* Al3B3N5P in P3m1, under an applied pressure of 2 GPa: PET-OMat-S+D3(BJ) (machine-learned potential) cell volume per atom 9.4 A^3/atom
* In7P5As2 in R3m, under biaxial strain of +0.5% in the (0001) plane: SevenNet-0 (machine-learned potential) cell volume per atom 27.4 A^3/atom